We ran PET-OMat-S (machine-learned potential) on Mo2RuNi (I4/mmm) and found that its volume per atom is 14.0 Å^3/atom.